cubic Fe (Im-3m), (100) cleavage through a layer of substitutional Si on Fe sites, silicon sheet concentration 3.22/nm², equivalent to 1 in every 4 primitive planar cells, neutral supercell, split at an interlayer distance of 1.39 Å by r²SCAN+rVV10 on rescaled PBEsol geometries (remark: not checked against measurements) → ideal cleavage strength (rigid separation, estimated at the opening where the PBEsol stress peaks) 33.1 GPa